Relaxed structures from a DFT study of these cases:
- TiI4 adsorbed on a full inhibitor layer of butanethiol (bound by BuSH → C4H9S* + ½ H2; 5.7 per nm²) on bare Ru(0001)
- the reaction [C4H9S]* + TiI4 → I* + [C4H9S]TiI3 at a full inhibitor layer of butanethiol (bound by BuSH → C4H9S* + ½ H2; 5.7 per nm²) on bare Ru(0001)
- the reaction TiI4 → TiI3* + I* at a full inhibitor layer of butanethiol (bound by BuSH → C4H9S* + ½ H2; 5.7 per nm²) on bare Ru(0001)
- TiI4 adsorbed on a full inhibitor layer of butanethiol (bound by BuSH → C4H9S* + ½ H2; 5.7 per nm²), less one molecule per cell, on bare Ru(0001)
- the reaction [C4H9S]* + TiI4 → I* + [C4H9S]TiI3 at a full inhibitor layer of butanethiol (bound by BuSH → C4H9S* + ½ H2; 5.7 per nm²), less one molecule per cell, on bare Ru(0001)

They can include metastable forms and reference structures, such as a clean host or a free molecule. Learned potentials proposed many of the starting structures, and made any amorphous part.

A slab (C36H81I4Ru100S9Ti), relaxed in r2SCAN+rVV10 with the first 50 atoms held:
231
Lattice="13.485 0 0 -6.7425 11.6784 0 0 0 32.5" pbc="T T F"
Ru 0 1.557 6
Ru 2.697 1.557 6
Ru 5.394 1.557 6
Ru 8.091 1.557 6
Ru 10.788 1.557 6
Ru -1.349 3.893 6
Ru 1.348 3.893 6
Ru 4.045 3.893 6
Ru 6.742 3.893 6
Ru 9.439 3.893 6
Ru -2.697 6.229 6
Ru 0 6.229 6
Ru 2.697 6.229 6
Ru 5.394 6.229 6
Ru 8.091 6.229 6
Ru -4.046 8.564 6
Ru -1.349 8.564 6
Ru 1.348 8.564 6
Ru 4.045 8.564 6
Ru 6.742 8.564 6
Ru -5.394 10.9 6
Ru -2.697 10.9 6
Ru 0 10.9 6
Ru 2.697 10.9 6
Ru 5.394 10.9 6
Ru 1.348 0.779 8.126
Ru 4.045 0.779 8.126
Ru 6.742 0.779 8.126
Ru 9.439 0.779 8.126
Ru 12.136 0.779 8.126
Ru 0 3.114 8.126
Ru 2.697 3.114 8.126
Ru 5.394 3.114 8.126
Ru 8.091 3.114 8.126
Ru 10.788 3.114 8.126
Ru -1.349 5.45 8.126
Ru 1.348 5.45 8.126
Ru 4.045 5.45 8.126
Ru 6.742 5.45 8.126
Ru 9.439 5.45 8.126
Ru -2.697 7.786 8.126
Ru 0 7.786 8.126
Ru 2.697 7.786 8.126
Ru 5.394 7.786 8.126
Ru 8.091 7.786 8.126
Ru -4.046 10.121 8.126
Ru -1.349 10.121 8.126
Ru 1.348 10.121 8.126
Ru 4.045 10.121 8.126
Ru 6.742 10.121 8.126
Ru 5.388 1.557 10.238
Ru 8.087 1.551 10.239
Ru 10.783 1.559 10.239
Ru -1.359 3.894 10.246
Ru 6.735 3.899 10.245
Ru -2.701 6.234 10.228
Ru -0.008 6.22 10.229
Ru 8.09 6.229 10.244
Ru -4.051 8.569 10.24
Ru -1.348 8.557 10.24
Ru 1.354 8.556 10.247
Ru 4.051 8.564 10.237
Ru -2.71 10.902 10.238
Ru 0.003 10.905 10.243
Ru 2.702 10.9 10.229
Ru 0.01 1.553 10.258
Ru 2.689 1.569 10.25
Ru 1.357 3.884 10.25
Ru 4.04 3.893 10.256
Ru 9.444 3.895 10.251
Ru 2.697 6.231 10.258
Ru 5.401 6.24 10.251
Ru 6.736 8.57 10.268
Ru -5.392 10.903 10.265
Ru 5.397 10.899 10.258
Ru 1.35 0.785 12.346
Ru 4.049 0.772 12.293
Ru 6.77 0.775 12.314
Ru 9.431 0.767 12.295
Ru 12.127 0.779 12.316
Ru -0.005 3.136 12.316
Ru 5.397 3.096 12.315
Ru 10.777 3.112 12.318
Ru 8.072 3.151 12.297
Ru -1.338 5.438 12.3
Ru 4.047 5.425 12.314
Ru 9.414 5.433 12.322
Ru 1.33 5.477 12.299
Ru 6.752 5.464 12.283
Ru -2.683 7.747 12.306
Ru 0.006 7.793 12.311
Ru 2.701 7.773 12.324
Ru 8.084 7.773 12.321
Ru -4.019 10.12 12.328
Ru -1.34 10.117 12.296
Ru 1.337 10.131 12.309
Ru 4.041 10.115 12.314
Ru 2.688 3.148 12.355
Ru 5.426 7.772 12.351
Ru 6.746 10.174 12.35
S 5.359 1.494 14.043
S -4.023 8.484 14.019
S 4.028 8.573 14.025
S 0.013 9.315 14.028
S 10.665 1.562 14.062
S -0.149 4.62 14.109
S 3.61 4.295 14.291
S 8.542 4.388 14.255
S -5.88 11.308 14.315
H 7.181 6.209 15.137
H 6.295 4.672 15.168
H 2.091 5.983 15.229
H -0.154 1.582 15.323
H -2.166 4.318 15.346
H 8.711 1.425 15.415
C 7.261 5.144 15.373
H 3.554 1.751 15.54
C -0.069 0.541 15.639
C 2.874 5.334 15.628
H 12.412 0.113 15.697
C 4.545 1.313 15.687
C 9.764 1.274 15.664
C -1.145 4.54 15.66
H 4.422 0.234 15.826
C -4.417 8.23 15.798
C 3.911 8.847 15.847
C 0.234 9.155 15.834
H 9.931 0.212 15.863
H 3.724 5.956 15.931
H -1.51 6.633 15.88
H 7.99 8.398 15.858
H 5.905 9.605 15.926
H 9.276 7.172 15.979
H 1.117 8.527 15.964
H 3.366 9.788 15.954
H 1.278 10.993 16.139
H -0.461 11.144 16.117
H -0.75 3.692 16.226
H 3.296 8.038 16.246
H -0.636 8.604 16.197
H 5.752 7.917 16.373
C -1.045 5.823 16.455
C 5.283 8.9 16.487
H -3.865 10.177 16.496
C 0.355 10.518 16.482
H 9.975 3.182 16.598
H 1.433 4.034 16.554
H 0.009 6.093 16.581
H 5.3 3.06 16.655
H -2.596 8.973 16.682
H 1.693 0.8 16.844
H 6.352 1.661 16.81
C 5.301 1.976 16.817
C 10.21 2.138 16.819
C 2.403 4.484 16.794
C 7.72 4.908 16.805
C -3.676 9.132 16.763
H 11.294 2.074 16.94
H 3.096 3.648 16.939
H 8.776 5.191 16.895
C 0.679 0.395 16.955
H 7.676 3.836 17.032
H -5.942 11.008 17.187
H 6.969 6.755 17.575
H 5.855 5.413 17.75
H -2.789 5.661 17.713
C -1.7 5.686 17.831
C 6.914 5.692 17.829
H -0.098 2.159 17.913
H 1.733 6.19 17.936
H 8.439 1.767 17.984
C 5.222 9.294 17.965
C 0.325 10.447 18.005
C -0.022 1.084 18.123
C 9.527 1.728 18.121
H 3.589 1.813 18.108
C 2.325 5.28 18.094
H 4.679 10.243 18.06
H 12.436 0.712 18.202
C 4.67 1.641 18.166
H 1.385 8.566 18.24
C -4.149 8.857 18.191
H 8.244 8.95 18.219
H -1.428 4.718 18.267
H 6.237 9.505 18.317
H -0.642 10.049 18.329
H 2.421 9.997 18.278
H 4.796 0.572 18.364
H 9.765 0.682 18.354
H 3.331 5.623 18.356
H -3.935 7.813 18.446
H -1.495 7.783 18.353
H 0.386 11.462 18.412
H 3.575 8 18.565
C 1.447 9.604 18.578
C -1.3 6.8 18.788
H 5.171 7.318 18.847
C 4.593 8.242 18.867
H 0.725 4.146 19.026
H -0.235 6.751 19.024
H -3.729 10.828 18.977
H 5.097 3.526 19.143
H 9.71 3.667 19.067
C 1.743 4.478 19.248
C -3.537 9.784 19.229
C 5.256 2.457 19.307
C 9.932 2.62 19.285
C 7.412 5.492 19.253
H 8.449 5.824 19.348
H -2.456 9.651 19.301
H 1.726 1.206 19.406
H 6.334 2.289 19.395
H 2.344 3.586 19.444
C 0.688 0.87 19.452
H 11.005 2.54 19.482
H 7.375 4.441 19.545
H -1.849 6.742 19.731
H 1.418 9.586 19.666
H -6.049 11.49 19.725
H 4.548 8.588 19.9
H 6.817 6.06 19.972
H 9.408 2.344 20.202
H 1.709 5.065 20.168
H -3.954 9.599 20.221
H 0.197 1.417 20.259
H 4.806 2.193 20.265
I 4.23 11.268 21.464
I 0.047 11.481 21.85
I 2.029 7.766 22.209
Ti 2.178 10.294 22.694
I 2.434 10.677 25.204

A slab (C36H81I4Ru100S9Ti), relaxed in r2SCAN+rVV10 with the first 50 atoms held:
231
Lattice="13.485 0 0 -6.7425 11.6784 0 0 0 32.5" pbc="T T F"
Ru 0 1.557 6
Ru 2.697 1.557 6
Ru 5.394 1.557 6
Ru 8.091 1.557 6
Ru 10.788 1.557 6
Ru -1.349 3.893 6
Ru 1.348 3.893 6
Ru 4.045 3.893 6
Ru 6.742 3.893 6
Ru 9.439 3.893 6
Ru -2.697 6.229 6
Ru 0 6.229 6
Ru 2.697 6.229 6
Ru 5.394 6.229 6
Ru 8.091 6.229 6
Ru -4.046 8.564 6
Ru -1.349 8.564 6
Ru 1.348 8.564 6
Ru 4.045 8.564 6
Ru 6.742 8.564 6
Ru -5.394 10.9 6
Ru -2.697 10.9 6
Ru 0 10.9 6
Ru 2.697 10.9 6
Ru 5.394 10.9 6
Ru 1.348 0.779 8.126
Ru 4.045 0.779 8.126
Ru 6.742 0.779 8.126
Ru 9.439 0.779 8.126
Ru 12.136 0.779 8.126
Ru 0 3.114 8.126
Ru 2.697 3.114 8.126
Ru 5.394 3.114 8.126
Ru 8.091 3.114 8.126
Ru 10.788 3.114 8.126
Ru -1.349 5.45 8.126
Ru 1.348 5.45 8.126
Ru 4.045 5.45 8.126
Ru 6.742 5.45 8.126
Ru 9.439 5.45 8.126
Ru -2.697 7.786 8.126
Ru 0 7.786 8.126
Ru 2.697 7.786 8.126
Ru 5.394 7.786 8.126
Ru 8.091 7.786 8.126
Ru -4.046 10.121 8.126
Ru -1.349 10.121 8.126
Ru 1.348 10.121 8.126
Ru 4.045 10.121 8.126
Ru 6.742 10.121 8.126
Ru 8.092 1.548 10.241
Ru 2.691 1.569 10.249
Ru 5.39 1.554 10.235
Ru 10.787 1.557 10.239
Ru -1.357 3.89 10.242
Ru 6.731 3.905 10.247
Ru -2.705 6.235 10.226
Ru -0.005 6.222 10.228
Ru 5.397 6.238 10.246
Ru 8.082 6.231 10.244
Ru -4.05 8.572 10.24
Ru -1.346 8.555 10.242
Ru 1.353 8.555 10.246
Ru 4.053 8.564 10.238
Ru -2.706 10.903 10.239
Ru 0.006 10.903 10.243
Ru 2.705 10.898 10.233
Ru 0.01 1.552 10.258
Ru 1.36 3.882 10.252
Ru 4.041 3.896 10.26
Ru 9.451 3.892 10.25
Ru 2.695 6.229 10.261
Ru 6.737 8.571 10.269
Ru -5.393 10.906 10.264
Ru 5.399 10.898 10.262
Ru 1.353 0.788 12.344
Ru 4.048 0.771 12.299
Ru 6.774 0.767 12.311
Ru 9.431 0.762 12.292
Ru 12.122 0.781 12.318
Ru -0.001 3.135 12.314
Ru 5.398 3.09 12.311
Ru 8.064 3.127 12.288
Ru 10.78 3.118 12.32
Ru -1.354 5.443 12.285
Ru 4.045 5.425 12.329
Ru 6.784 5.441 12.313
Ru 1.328 5.471 12.307
Ru 9.423 5.451 12.31
Ru -2.68 7.754 12.303
Ru 0.01 7.796 12.315
Ru 2.7 7.767 12.322
Ru 5.428 7.767 12.342
Ru 8.087 7.788 12.323
Ru -4.02 10.123 12.323
Ru -1.339 10.115 12.3
Ru 1.341 10.126 12.31
Ru 4.047 10.107 12.323
Ru 2.702 3.146 12.363
Ru 6.751 10.181 12.358
S 5.382 1.487 14.029
S -4.017 8.517 14.016
S 4.04 8.535 14.016
S 0.026 9.315 14.042
S 10.659 1.561 14.051
S 8.183 4.622 14.144
S -0.173 4.654 14.061
S 3.601 4.268 14.316
S -5.872 11.353 14.333
H -0.272 1.638 15.182
H 2.262 6.032 15.339
H 7.151 6.424 15.315
H 8.761 1.241 15.449
H -2.025 4.184 15.456
H 6.21 4.937 15.487
C -0.025 0.672 15.623
C 2.567 5.028 15.647
C 7.217 5.36 15.55
C 9.829 1.183 15.668
C 4.749 1.37 15.749
H 3.769 1.853 15.697
H 1.672 4.408 15.715
C -1.015 4.525 15.688
H 5.834 9.736 15.736
C -4.383 8.406 15.813
C 3.979 8.688 15.849
C 0.291 9.082 15.84
H 10.097 0.14 15.862
H 12.53 0.151 15.863
H 4.597 0.303 15.932
H -1.614 6.564 15.934
H 1.162 8.428 15.92
H 8.03 8.607 15.871
H 3.257 9.486 16.041
H -4.197 7.362 16.076
H -0.486 3.738 16.229
H 3.576 7.747 16.229
H -0.582 8.534 16.198
H 1.386 10.88 16.235
H -0.349 11.073 16.214
H -3.754 10.384 16.326
H 5.963 8.114 16.386
C 5.35 9.021 16.408
H 5.703 3.102 16.541
C -0.999 5.824 16.463
H 0.021 6.22 16.49
H 1.771 1.365 16.576
H 9.891 3.113 16.573
C 0.451 10.41 16.55
H 6.671 1.644 16.687
H -2.542 9.151 16.659
C -3.616 9.364 16.699
C 5.649 2.033 16.768
C 10.239 2.099 16.795
H 8.961 5.327 16.806
C 0.864 0.812 16.851
H 11.328 2.146 16.86
C 7.889 5.106 16.888
H 4.181 5.662 16.942
C 3.302 5.006 16.975
H 3.682 3.995 17.159
H 7.813 4.046 17.154
H -5.545 11.5 17.179
H -0.196 2.492 17.691
H 7.359 7.023 17.673
C 5.278 9.58 17.829
H 4.576 10.424 17.841
H -2.551 5.314 17.869
C -1.499 5.617 17.891
C 0.167 1.512 18.017
H 6.201 5.767 18.042
C 7.275 5.976 17.98
H 2.048 6.441 17.979
H 8.588 1.542 18.063
C 9.677 1.647 18.139
H 1.481 4.789 18.092
C 2.386 5.409 18.129
C -4.134 9.251 18.134
H -5.214 9.441 18.126
H 6.248 10.01 18.099
C 0.403 10.272 18.07
C 5.122 1.825 18.185
H 4.051 2.06 18.206
H 1.682 8.519 18.178
H 12.764 0.939 18.307
H -0.959 4.778 18.344
H -1.844 7.713 18.326
H -0.537 9.788 18.349
H 10.06 0.649 18.385
H 5.197 0.765 18.448
H -4.021 8.219 18.483
H 2.508 10.041 18.51
H 0.379 11.27 18.52
H 3.95 8.035 18.594
C 1.571 9.497 18.652
C -1.325 6.855 18.759
H -3.526 11.234 18.751
H -0.269 7.121 18.854
C 4.874 8.547 18.87
H 1.958 2.285 18.963
H 9.649 3.619 19.03
H 5.74 3.737 18.984
H 5.651 7.79 18.982
C -3.459 10.204 19.107
C 1.069 1.705 19.227
H 6.917 2.444 19.238
C 5.849 2.675 19.215
H -2.401 9.966 19.234
C 10.03 2.62 19.253
C 7.917 5.803 19.348
H 8.993 5.994 19.304
H 11.113 2.697 19.373
C 3.04 5.268 19.496
H 1.403 0.747 19.632
H 3.949 5.87 19.568
H 3.314 4.229 19.691
H 7.777 4.791 19.733
H 1.45 9.33 19.722
H -1.721 6.701 19.765
H 4.713 9.005 19.845
H 0.551 2.237 20.028
H 7.489 6.497 20.074
H -3.926 10.158 20.093
H 9.613 2.303 20.21
H 5.458 2.511 20.221
H 2.367 5.592 20.291
I 5.091 11.635 21.41
I 7.646 0.214 21.753
I 2.859 8.242 22.489
Ti 3.029 10.798 22.727
I 3.272 11.437 25.188

A slab (C36H81I4Ru100S9Ti, net moment 0.5 μB), relaxed in r2SCAN+rVV10 with the first 50 atoms held:
231
Lattice="13.485 0 0 -6.7425 11.6784 0 0 0 32.5" pbc="T T F"
Ru 0 1.557 6
Ru 2.697 1.557 6
Ru 5.394 1.557 6
Ru 8.091 1.557 6
Ru 10.788 1.557 6
Ru -1.349 3.893 6
Ru 1.348 3.893 6
Ru 4.045 3.893 6
Ru 6.742 3.893 6
Ru 9.439 3.893 6
Ru -2.697 6.229 6
Ru 0 6.229 6
Ru 2.697 6.229 6
Ru 5.394 6.229 6
Ru 8.091 6.229 6
Ru -4.046 8.564 6
Ru -1.349 8.564 6
Ru 1.348 8.564 6
Ru 4.045 8.564 6
Ru 6.742 8.564 6
Ru -5.394 10.9 6
Ru -2.697 10.9 6
Ru 0 10.9 6
Ru 2.697 10.9 6
Ru 5.394 10.9 6
Ru 1.348 0.779 8.126
Ru 4.045 0.779 8.126
Ru 6.742 0.779 8.126
Ru 9.439 0.779 8.126
Ru 12.136 0.779 8.126
Ru 0 3.114 8.126
Ru 2.697 3.114 8.126
Ru 5.394 3.114 8.126
Ru 8.091 3.114 8.126
Ru 10.788 3.114 8.126
Ru -1.349 5.45 8.126
Ru 1.348 5.45 8.126
Ru 4.045 5.45 8.126
Ru 6.742 5.45 8.126
Ru 9.439 5.45 8.126
Ru -2.697 7.786 8.126
Ru 0 7.786 8.126
Ru 2.697 7.786 8.126
Ru 5.394 7.786 8.126
Ru 8.091 7.786 8.126
Ru -4.046 10.121 8.126
Ru -1.349 10.121 8.126
Ru 1.348 10.121 8.126
Ru 4.045 10.121 8.126
Ru 6.742 10.121 8.126
Ru 5.388 1.556 10.238
Ru 8.087 1.551 10.24
Ru 10.783 1.559 10.24
Ru -1.359 3.894 10.246
Ru 6.734 3.9 10.245
Ru -2.701 6.235 10.228
Ru -0.008 6.222 10.23
Ru 8.09 6.23 10.245
Ru -4.051 8.57 10.24
Ru -1.347 8.556 10.24
Ru 1.354 8.555 10.247
Ru 4.052 8.564 10.237
Ru -2.71 10.903 10.238
Ru 0.005 10.906 10.244
Ru 2.702 10.901 10.23
Ru 0.01 1.553 10.258
Ru 2.689 1.569 10.251
Ru 1.358 3.883 10.251
Ru 4.04 3.892 10.256
Ru 9.445 3.895 10.251
Ru 2.698 6.231 10.259
Ru 5.401 6.241 10.252
Ru 6.736 8.57 10.268
Ru -5.391 10.904 10.266
Ru 5.398 10.899 10.258
Ru 1.35 0.785 12.347
Ru 4.05 0.772 12.294
Ru 6.77 0.774 12.317
Ru 9.431 0.767 12.297
Ru 12.127 0.779 12.316
Ru -0.005 3.136 12.317
Ru 5.397 3.095 12.316
Ru 10.776 3.111 12.318
Ru 8.071 3.152 12.296
Ru -1.338 5.438 12.301
Ru 4.047 5.425 12.313
Ru 9.415 5.434 12.322
Ru 1.33 5.477 12.299
Ru 6.753 5.465 12.285
Ru -2.682 7.748 12.307
Ru 0.006 7.793 12.314
Ru 2.702 7.772 12.324
Ru 8.085 7.774 12.322
Ru -4.019 10.12 12.329
Ru -1.34 10.117 12.295
Ru 1.338 10.13 12.31
Ru 4.042 10.115 12.314
Ru 2.688 3.147 12.356
Ru 5.425 7.772 12.353
Ru 6.747 10.174 12.35
S 5.359 1.494 14.044
S -4.022 8.485 14.02
S 4.027 8.574 14.026
S 0.01 9.317 14.028
S 10.667 1.565 14.064
S -0.146 4.623 14.108
S 3.61 4.296 14.291
S 8.534 4.392 14.252
S -5.881 11.309 14.315
H 7.176 6.211 15.14
H 6.29 4.675 15.172
H 2.095 5.986 15.233
H -0.152 1.583 15.324
H -2.158 4.316 15.347
H 8.712 1.427 15.416
C 7.256 5.146 15.376
H 3.554 1.754 15.54
C -0.068 0.542 15.64
C 2.877 5.335 15.63
H 12.413 0.115 15.698
C 4.544 1.315 15.689
C 9.765 1.277 15.666
C -1.138 4.541 15.662
H 4.42 0.237 15.828
C -4.418 8.233 15.8
C 3.91 8.846 15.848
C 0.231 9.159 15.834
H 9.932 0.215 15.865
H 3.729 5.954 15.932
H -1.506 6.634 15.882
H 7.989 8.402 15.859
H 5.902 9.609 15.926
H 9.272 7.173 15.98
H 1.114 8.531 15.964
H 3.363 9.786 15.955
H 1.274 10.998 16.14
H -0.465 11.148 16.117
H -0.74 3.694 16.227
H 3.297 8.035 16.246
H -0.639 8.608 16.197
H 5.753 7.921 16.373
C -1.041 5.824 16.458
C 5.282 8.902 16.487
H -3.863 10.178 16.5
C 0.351 10.523 16.482
H 9.977 3.186 16.598
H 1.437 4.033 16.555
H 0.012 6.095 16.586
H 5.302 3.062 16.657
H -2.596 8.97 16.686
H 1.694 0.797 16.845
H 6.351 1.661 16.814
C 5.301 1.978 16.818
C 10.211 2.142 16.82
C 2.406 4.484 16.796
C 7.719 4.909 16.806
C -3.677 9.132 16.766
H 11.294 2.077 16.943
H 3.101 3.65 16.941
H 8.775 5.193 16.893
C 0.68 0.394 16.956
H 7.676 3.837 17.032
H -5.943 11.007 17.187
H 6.968 6.756 17.579
H -2.788 5.663 17.712
H 5.854 5.413 17.752
C -1.699 5.687 17.832
C 6.913 5.692 17.831
H -0.094 2.159 17.913
H 1.736 6.191 17.936
H 8.438 1.772 17.985
C 5.219 9.295 17.965
C 0.321 10.45 18.005
C -0.019 1.085 18.124
C 9.526 1.733 18.122
H 3.584 1.814 18.105
C 2.326 5.281 18.095
H 4.673 10.242 18.062
H 12.438 0.714 18.204
C 4.666 1.645 18.167
H 1.382 8.569 18.241
C -4.151 8.856 18.193
H 8.242 8.952 18.22
H -1.429 4.719 18.268
H 6.232 9.508 18.319
H 2.417 10.002 18.277
H -0.645 10.051 18.329
H 4.793 0.576 18.367
H 9.764 0.688 18.356
H 3.332 5.623 18.359
H -3.938 7.812 18.447
H -1.492 7.784 18.355
H 0.381 11.464 18.413
H 3.572 7.999 18.565
C 1.444 9.608 18.578
C -1.3 6.801 18.791
H 5.17 7.317 18.842
C 4.591 8.24 18.865
H 0.724 4.149 19.024
H -0.235 6.75 19.029
H -3.729 10.827 18.981
H 5.087 3.532 19.142
H 9.71 3.672 19.069
C 1.741 4.48 19.249
C -3.539 9.782 19.233
C 5.248 2.463 19.308
C 9.932 2.625 19.286
C 7.411 5.49 19.256
H -2.458 9.648 19.307
H 1.731 1.206 19.405
H 6.324 2.295 19.4
H 2.341 3.588 19.446
H 8.448 5.822 19.352
C 0.691 0.871 19.452
H 11.004 2.543 19.484
H 7.374 4.439 19.546
H -1.849 6.742 19.732
H 1.415 9.591 19.666
H -6.048 11.491 19.726
H 4.546 8.584 19.899
H 6.816 6.056 19.974
H 9.408 2.347 20.203
H 1.707 5.068 20.167
H -3.957 9.597 20.224
H 0.201 1.418 20.259
H 4.795 2.2 20.265
I 4.235 11.253 21.431
I 0.034 11.495 21.838
I 2.04 7.757 22.179
Ti 2.173 10.293 22.68
I 2.391 10.698 25.196

A slab (C36H81Ru100S9), relaxed in r2SCAN+rVV10 with the first 50 atoms held:
226
Lattice="13.485 0 0 -6.7425 11.6784 0 0 0 27.5" pbc="T T F"
Ru 0 1.557 6
Ru 2.697 1.557 6
Ru 5.394 1.557 6
Ru 8.091 1.557 6
Ru 10.788 1.557 6
Ru -1.349 3.893 6
Ru 1.348 3.893 6
Ru 4.045 3.893 6
Ru 6.742 3.893 6
Ru 9.439 3.893 6
Ru -2.697 6.229 6
Ru 0 6.229 6
Ru 2.697 6.229 6
Ru 5.394 6.229 6
Ru 8.091 6.229 6
Ru -4.046 8.564 6
Ru -1.349 8.564 6
Ru 1.348 8.564 6
Ru 4.045 8.564 6
Ru 6.742 8.564 6
Ru -5.394 10.9 6
Ru -2.697 10.9 6
Ru 0 10.9 6
Ru 2.697 10.9 6
Ru 5.394 10.9 6
Ru 1.348 0.779 8.126
Ru 4.045 0.779 8.126
Ru 6.742 0.779 8.126
Ru 9.439 0.779 8.126
Ru 12.136 0.779 8.126
Ru 0 3.114 8.126
Ru 2.697 3.114 8.126
Ru 5.394 3.114 8.126
Ru 8.091 3.114 8.126
Ru 10.788 3.114 8.126
Ru -1.349 5.45 8.126
Ru 1.348 5.45 8.126
Ru 4.045 5.45 8.126
Ru 6.742 5.45 8.126
Ru 9.439 5.45 8.126
Ru -2.697 7.786 8.126
Ru 0 7.786 8.126
Ru 2.697 7.786 8.126
Ru 5.394 7.786 8.126
Ru 8.091 7.786 8.126
Ru -4.046 10.121 8.126
Ru -1.349 10.121 8.126
Ru 1.348 10.121 8.126
Ru 4.045 10.121 8.126
Ru 6.742 10.121 8.126
Ru 5.396 1.55 10.232
Ru 8.084 1.549 10.245
Ru 10.79 1.539 10.239
Ru 2.711 1.552 10.232
Ru 1.35 3.897 10.237
Ru 9.443 3.889 10.248
Ru -2.699 6.23 10.246
Ru 0.007 6.237 10.227
Ru 2.694 6.224 10.245
Ru 5.405 6.223 10.249
Ru 8.081 6.226 10.236
Ru -4.049 8.555 10.236
Ru 1.35 8.566 10.245
Ru 4.05 8.559 10.234
Ru -2.698 10.903 10.242
Ru 2.708 10.903 10.25
Ru -0.01 1.552 10.276
Ru -1.334 3.875 10.265
Ru 4.051 3.889 10.251
Ru 6.744 3.902 10.253
Ru -1.347 8.556 10.255
Ru 6.744 8.56 10.259
Ru -5.384 10.899 10.251
Ru 0.004 10.899 10.255
Ru 5.39 10.92 10.293
Ru 1.36 0.753 12.305
Ru 4.023 0.776 12.325
Ru 6.77 0.783 12.319
Ru 9.435 0.773 12.313
Ru 0.009 3.123 12.328
Ru 2.695 3.122 12.306
Ru 8.078 3.138 12.281
Ru 10.786 3.11 12.306
Ru 5.397 3.167 12.337
Ru 4.085 5.429 12.278
Ru 6.749 5.44 12.301
Ru 9.447 5.399 12.322
Ru -1.367 5.471 12.309
Ru 1.345 5.452 12.315
Ru 5.425 7.738 12.337
Ru -2.68 7.78 12.328
Ru 0.016 7.756 12.278
Ru 2.67 7.751 12.311
Ru 8.072 7.759 12.325
Ru -4.019 10.128 12.313
Ru -1.313 10.083 12.318
Ru 1.32 10.109 12.326
Ru 4.021 10.084 12.326
Ru 6.757 10.101 12.316
Ru 12.126 0.751 12.598
S 5.378 1.596 13.993
S 4.023 8.45 14.008
S -4.089 8.582 14.02
S 0.221 0.038 14.146
S 1.528 4.008 14.106
S -2.668 4.775 14.088
S 10.503 1.17 14.299
S 0.015 9.957 14.282
H 1.019 7.848 14.979
H 3.405 4.912 15.264
H -0.733 7.845 15.257
H -2.817 6.701 15.369
C 0.178 8.442 15.353
H 2.632 11.033 15.384
H 0.744 1.854 15.58
C 2.364 4.776 15.577
H 4.393 10.889 15.572
C 3.546 11.576 15.636
C -2.912 5.66 15.673
H 1.897 5.757 15.69
H 6.018 9.147 15.748
C 0.211 0.922 15.774
C 5.05 1.787 15.795
C 4.115 8.18 15.826
C -4.541 8.569 15.802
H 4.715 2.821 15.897
H 8.121 9.281 15.865
H 4.215 1.108 15.993
H 12.65 1.162 15.963
H 9.541 5.451 15.995
H 3.714 7.18 15.997
H 6.093 7.407 16.012
H 8.551 7.565 16.002
C 5.553 8.317 16.293
H 3.437 8.916 16.267
H 7.056 2.198 16.419
H -0.891 5.42 16.394
H -2.522 8.33 16.523
H 6.588 0.486 16.557
H 2.572 2.922 16.638
H -1.775 3.151 16.573
H -3.109 9.979 16.595
C 6.24 1.517 16.687
C -1.921 5.285 16.749
C -3.409 8.934 16.741
H -4.862 11.588 16.677
C 2.244 3.949 16.836
C 0.421 8.926 16.775
H 1.256 9.633 16.758
C 0.826 0.115 16.899
H 9.499 1.415 16.95
C 10.205 0.579 16.993
H 7.065 10.825 16.983
H 1.19 3.892 17.13
H -0.449 9.496 17.123
H 11.175 1.02 17.241
S 7.343 5.06 17.195
C -2.131 3.884 17.305
H 10.276 3.717 17.409
H 1.598 7.24 17.383
H 4.133 4.578 17.649
H -2.071 6.011 17.562
H -0.095 7.096 17.794
C 0.737 7.805 17.758
C 5.689 8.544 17.8
C 3.082 4.546 17.963
H 5.448 9.585 18.045
H 3.527 10.324 17.956
H 1.166 1.846 18.13
C 5.83 1.791 18.134
H 2.784 5.588 18.117
H 6.743 8.401 18.059
H 1.978 11.126 18.052
C 3.054 11.299 18.111
C 0.702 0.863 18.224
H 5.488 2.828 18.189
C -3.844 8.686 18.183
H -4.229 7.662 18.257
H -0.358 1.048 18.421
H 4.979 1.151 18.402
H 5.052 6.57 18.384
H -4.684 9.344 18.42
H 3.767 7.782 18.467
H -0.362 3.792 18.574
C 4.832 7.607 18.639
C -1.448 3.695 18.651
H 7.819 2.209 18.827
C 7.445 5.352 18.989
H -1.913 8.176 19.015
C 6.966 1.594 19.123
H 11.822 2.715 19.081
H 9.571 5.657 19.075
H -2.294 9.896 19.111
H 7.287 0.551 19.162
H 3.237 2.74 19.159
H 7.173 6.393 19.201
C 1.041 8.321 19.16
C -2.721 8.891 19.188
H 1.923 8.964 19.16
H -4.365 11.6 19.235
C 2.949 3.787 19.276
C 1.316 0.121 19.402
H -1.798 4.446 19.362
C 10.167 0.137 19.494
H 9.077 4.03 19.488
H 6.693 4.733 19.497
H 11.254 0.189 19.609
H 1.921 3.811 19.646
C 8.808 5.085 19.617
H 0.207 8.908 19.552
H -5.924 10.841 19.569
H 9.768 1.14 19.661
H 5.018 7.748 19.706
H 1.229 7.499 19.854
H 3.593 4.222 20.044
H 6.671 1.889 20.132
H -3.072 8.754 20.212
H 1.228 0.706 20.32
H 3.038 11.166 20.282
C 8.846 5.456 21.096
H -2.519 5.893 21.231
H 8.532 6.5 21.209
H 10.551 4.229 21.642
H 8.104 4.857 21.636
C 10.219 5.267 21.728
H 10.218 5.53 22.787
